Simulation summary

formula & space group & functional & result & measured \\
\hline
NiPt2Zn & P4/mmm & r²SCAN & magnetization 0.26 T; spin polarisation at the Fermi level -38 % & - \\
monoclinic Co-Zn compound Co$_2$Zn & C2/m, monoclinic & r²SCAN & magnetization 1.12 T; spin polarisation at the Fermi level -25 % & - \\
orthorhombic FeVTe$_4$ (iron vanadium telluride) & Pmn2$_1$, orthorhombic & r²SCAN+rVV10 & magnetization 0.064 T; spin polarisation at the Fermi level -5 % & - \\
tetragonal Mn-Au-Zn compound Mn$_2$Au$_6$Zn & P4$_2$/mnm, tetragonal & r²SCAN & magnetization 0.69 T; spin polarisation at the Fermi level -3 % & - \\
trigonal AsN$_2$Pa$_2$ & P$\bar{3}$m1, trigonal & r²SCAN & magnetization 0.12 T; spin polarisation at the Fermi level 48 % & - \\
tetragonal Rh-Pd-Pt compound RhPdPt$_2$ & P4/mmm, tetragonal & r²SCAN & magnetization 0.38 T; spin polarisation at the Fermi level -23 % & - \\
ZnRh$_{5}$Fe$_{2}$B$_{2}$ & P4/mbm & r²SCAN & magnetization 0.84 T; spin polarisation at the Fermi level -38 % & - \\
Ba4EuPd3O12 & C2/m & r²SCAN & magnetization 0.20 T; spin polarisation at the Fermi level 95 % & - \\
monoclinic Fe-Pt-Zn compound FePt$_3$Zn & C2/c, monoclinic & r²SCAN & magnetization 0.64 T; spin polarisation at the Fermi level -19 % & - \\
orthorhombic Bi$_2$CdNpO$_8$ (bismuth cadmium neptunium oxide) & Cmmm, orthorhombic & r²SCAN & magnetization 0.073 T; spin polarisation at the Fermi level 24 % & - \\
trigonal Cs$_3$Li$_2$PuBr$_8$ (cesium lithium plutonium bromide) & P$\bar{3}$m1, trigonal & r²SCAN+U & magnetization 0.11 T & - \\
triclinic C$_{18}$H$_{22}$CoN$_4$O$_{16}$ & P$\bar{1}$, triclinic & r²SCAN+rVV10 & magnetization 0.059 T & - \\
triclinic NaMnBr$_5$ (sodium manganese bromide) & P$\bar{1}$, triclinic & r²SCAN+U+rVV10 & magnetization 0.18 T & - \\
RbAm2Cl6 & P-31m & r²SCAN+rVV10 & magnetization 0.49 T; spin polarisation at the Fermi level 100 % & - \\
triclinic CsGePuS$_4$ & P$\bar{1}$, triclinic & r²SCAN+rVV10 & magnetization 0.30 T & - \\
cubic Fe-Co-Ir-Ga compound FeCoIrGa & F$\bar{4}$3m, cubic & r²SCAN & magnetization 1.14 T; spin polarisation at the Fermi level 88 % & - \\
Sc3Co2ZnIn3 & P-6 & r²SCAN & magnetization 0.055 T; spin polarisation at the Fermi level -20 % & - \\
orthorhombic CuFeRhO$_4$ (copper iron rhodium oxide) & C222$_1$, orthorhombic & r²SCAN+U & magnetization 0.63 T & - \\
C22H28CuN2O10 & P-1 & r²SCAN+rVV10 & magnetization 0.021 T & - \\
orthorhombic Fe-Pt compound FePt$_3$ & Cmmm, orthorhombic & r²SCAN & magnetization 0.88 T; spin polarisation at the Fermi level -39 % & FePt3 (disordered fcc, Fm-3m): saturation moment per atom = 1 μB (disordered by cold working, low temperature) \\
hexagonal Gd$_2$Mn$_3$Cu$_9$P$_7$ (gadolinium manganese copper phosphide) & P$\bar{6}$, hexagonal & r²SCAN & magnetization 0.36 T; spin polarisation at the Fermi level 12 % & - \\
orthorhombic InCr$_2$V$_2$Te$_8$ (indium chromium vanadium telluride) & Imm2, orthorhombic & r²SCAN+rVV10 & magnetization 0.29 T; spin polarisation at the Fermi level 68 % & - \\
trigonal K$_3$Cu$_2$NiBr$_9$ (potassium copper nickel bromide) & P$\bar{3}$m1, trigonal & r²SCAN+U+rVV10 & magnetization 0.002 T; spin polarisation at the Fermi level 30 % & - \\
tetragonal Ba-Hg-In compound Ba$_4$HgIn & P4/mmm, tetragonal & r²SCAN & magnetization 0.010 T; spin polarisation at the Fermi level -4 % & - \\
orthorhombic Ca$_4$InN (calcium indium nitride) & Cmcm, orthorhombic & r²SCAN+rVV10 & magnetization 0.008 T; spin polarisation at the Fermi level 51 % & - \\
NpH3 & Cmc21 & r²SCAN & magnetization 0.38 T & - \\
RhPt2 & Immm & r²SCAN & magnetization 0.53 T; spin polarisation at the Fermi level 2 % & - \\
LiV2F6 & P42/mnm & r²SCAN+U & magnetization 0.58 T; spin polarisation at the Fermi level 100 % & - \\
monoclinic EuK$_2$Se$_5$Si & P2$_1$/c, monoclinic & r²SCAN+rVV10 & magnetization 0.33 T & - \\
monoclinic Ca$_2$ZnPtO$_6$ (calcium zinc platinum oxide) & P2$_1$/c, monoclinic & r²SCAN & magnetization 0.20 T; spin polarisation at the Fermi level -88 % & - \\
hexagonal Ba$_3$MgPt$_2$O$_9$ (barium magnesium platinum oxide) & P6$_3$/mmc, hexagonal & r²SCAN & magnetization 0.11 T; spin polarisation at the Fermi level -89 % & - \\
RbCeFeS3 & Cmcm, no. 63 & r²SCAN+rVV10 & magnetization 0.22 T; spin polarisation at the Fermi level -100 % & - \\